Computed values

trigonal SnZnSSe [P3m1, #156]
functional: evGW0@r²SCAN
calculated min. direct gap: 1.965 eV

triclinic C30H36Br2N2S4 [P-1, #2]
functional: rVV10
calculated min. direct gap: 0.365 eV

orthorhombic ScTlTe3 [Cmc21, #36]
functional: TASK
calculated min. direct gap: 0.392 eV

orthorhombic RbNaBi2Ti4O12 [Amm2, #38]
functional: HSE06
calculated min. direct gap: 4.128 eV

tetragonal SiGe4C3 [I-42m, #121], (100) in-plane biaxial strain of +3%
functional: HSEsol
calculated min. direct gap: 0.855 eV

monoclinic TiSnPt2S8 [C2/m, #12]
functional: SCAN
calculated min. direct gap: 0.944 eV

rhombohedral phosphorus trioxide (P2O3) [R3m, #160]
functional: DSH
calculated min. direct gap: 7.613 eV

Pb2Mg2SeTe3 [P-4m2]
functional: HSE06
calculated min. direct gap: 1.601 eV
direction-averaged hole mass m_h (harmonic mean): 0.638 m_e

rhombohedral Sr3Bi2O4Te2 [R-3m, #166]
functional: rev-vdW-DF2
calculated min. direct gap: 1.433 eV

monoclinic mercury(II) cyanamide (HgCN2) [P21/c, #14], (001) in-plane biaxial strain of -1.5%
functional: HSE06
calculated min. direct gap: 3.309 eV
median photon energy hν for optical transitions: 7.693 eV

tetragonal carbon disulfide (CS2) [P42/mnm, #136]
functional: M08-SO
calculated min. direct gap: 6.195 eV

triclinic C5H8BrIN2OTe [P-1, #2]
functional: HSE06+D3(BJ)
calculated min. direct gap: 2.901 eV
G_VRH: 6.06 GPa
E_VRH: 15.85 GPa
isotropic Poisson ratio (VRH): 0.308

tetragonal KIn3As2Se2 [P-4m2, #115]
functional: r²SCAN
calculated min. direct gap: 0.654 eV

tetragonal Tl2SeCl4Br2 [I4/mmm, #139]
functional: HSE06
calculated min. direct gap: 3.213 eV

orthorhombic BaSeI [Immm, #71], fixed BaSeBr cell
functional: TASK
calculated min. direct gap: 2.789 eV

trigonal BaZn2As2 [P-3m1, #164], (0001) in-plane biaxial strain of +2%
functional: TPSSh
calculated min. direct gap: 0.759 eV
median photon energy hν for optical transitions: 3.824 eV